Computed values

We ran r²SCAN on ReSSe [R3m, rhombohedral] and found that its N(E) within ~0.2 eV of E_F is 0.668 states/eV per atom and its mean Fermi velocity ⟨v_F⟩ is 3.641 10⁵ m/s.